[optB88-vdW] MnP-type RhGe, (001)-oriented surface, 12.9 Å thick: work function = 4.57 eV
[GGA-PBEsol] Co6ScGe4Si2 (P6/mmm, #191), (10-11)-oriented surface, 11.2 Å thick: density of states within about 0.2 eV of the Fermi level = 0.677 states/eV per atom
[HSE] TaRhP (Pnma), (010) surface, 7.5 Å film: work function = 4.52 eV
[optB88-vdW] NbWS2Se2 (C2/m), sheet, 2 layers: work function = 5.80 eV
[MACE-MPA-0 (machine-learned potential)] Al2Ga2InP5 (Cm, #8), neutral vacant phosphorus site (Va(P)) (next to 1 Al, 1 Ga and 2 In), 30-atom cell, chemical potentials of the pure elements: formation energy = 2.02 eV
[HSE] HfAl6MgN8 (C2/m, #12): computed widest gap near the Fermi level = 2.409 eV, computed gap between filled and empty levels = 2.409 eV
[r²SCAN] Ag2MgBa3 (P4/mmm, #123): volume = 36.6 Å³/atom
[GGA-PBEsol] Cu3AsS4 (I-42m): density of states within about 0.4 eV of the Fermi level = 0.274 states/eV per atom
[rev-vdW-DF2] RhSrKH6 (F-43m, #216), (110)-oriented surface, 5.4 Å thick (remark: doubtful: it includes the strain energy of another functional's geometry): surface energy = 0.46 J/m2
[MACE-MPA-0+D3(BJ) (machine-learned potential)] Sr2BaO3 (Immm, #71): bulk modulus = 84 GPa
[HSE] NiMnGe (Pnma, #62), (001)-oriented surface, 3.5 Å thick: computed band gap = 0.00 eV
[GGA-PBEsol] AlCuSc2 (P4/mmm, #123), neutral vacant scandium site (Va(Sc)), 32-atom cell, chemical potentials of the pure elements (remark: doubtful): formation energy = 1.83 eV
[MACE-MPA-0 (machine-learned potential)] HfTi3Bi2P2 (P3m1), (11-20) surface, 9.2 Å film: surface energy = 1.35 J/m2
[LDA] HgCoZr (P-62m, #189): density of states within about 0.4 eV of the Fermi level = 0.976 states/eV per atom
[rVV10] Re3Cl8F (C2/m, #12), mid pair: interaction energy of the pair (negative for attraction) = -0.111 eV
[MACE-MPA-0 (machine-learned potential)] CdNaPS4 (I-4, #82): elastic constant C44 = 6.39 GPa, Poisson's ratio (Hill average) = 0.393, longitudinal speed of sound in a polycrystal = 3.471 km/s, transverse speed of sound in a polycrystal = 1.457 km/s, elastic Debye temperature = 163.7 K
[r²SCAN] Ir6Ta7 (R-3m, #166), (10-11)-oriented surface, 4.5 Å thick: surface energy = 2.96 J/m2
[HISS] Ni4Rh3, (001) slab, ~12 Å slab cut parallel to {100} of the cubic parent structure, with Ir occupying the outermost Rh sites: density of states within about 0.2 eV of the Fermi level = 0.377 states/eV per atom, spin polarisation near the Fermi level = -37.53 %, largest spin moment on one atom = 1.240 μB
[GGA-PBEsol] AlAuTi (F-43m, #216) (remark: without LO-TO splitting): highest zone-center phonon frequency = 277 cm-1
[GGA-PBEsol] Sc2VPt9 (P4/mmm), neutral Pt-on-Sc antisite, 24-atom cell, from the pure elements: formation energy = 4.37 eV
[LDA] Al2Ga4Ca3 (C2/m, #12), neutral carbon at an interstitial site (C(i)), 27-atom cell, chemical potentials of the pure elements (remark: doubtful: it includes the strain energy of another functional's geometry): formation energy = 1.80 eV
[WC] Cu2Ti (Cmcm, #63), (100)-oriented surface, 7.9 Å thick (remark: doubtful: it includes the strain energy of another functional's geometry): surface energy = 2.58 J/m2
[LDA] PtRh4Ta5 (P4/mmm, #123) (remark: doubtful: it includes the strain energy of another functional's geometry): formation energy = -0.52 eV/atom
[HSE] Cu5AgPt4 (P4/mmm, #123), (101)-oriented surface, 10.8 Å thick: density of states within about 0.2 eV of the Fermi level = 0.362 states/eV per atom